When an N vacancy near the interface of Si3N4 deposited on the polar faces of GaN (interface 2: N-polar GaN(000-1) against Si3N4, site 6.0 Å into GaN with 4 Ga neighbours) is calculated with HSE06 hybrid DFT (remark: one site in one model; a metastable level; this method missed its lab check), the Franck–Condon (vertical) charge transition level, +3 → +2, above the GaN valence band edge is 1.31 eV, the E(q = +2, geometry of q = +3) − E(q = +2, relaxed geometry) is 0.90 eV and the mass-weighted atomic displacement on charge capture or emission, ΔQ (+3/+2) is 3.9 amu^½ Å.
When Al(acac)(CH3)2* on Al/Sc-terminated Al3Sc(111) (acac: acetylacetonate) is calculated with r2SCAN+rVV10//rev-vdW-DF2 (remark: the same calculation in rev-vdW-DF2 missed its lab check on binding energies), the harmonic ΔG_ads at 200 °C, 10 Pa is -0.06 eV, the harmonic ΔG_ads at 300 °C, 10 Pa is 0.27 eV and the harmonic ΔG_ads at 400 °C, 10 Pa is 0.59 eV.